HfZrTi2Te8 in C2/m / HSE06+D3(BJ) (remark: doubtful: it includes the strain energy of another functional's geometry) / energy of mixing from ZrTiTe4 and HfTiTe4 in the P2/m structure 0.101 meV/atom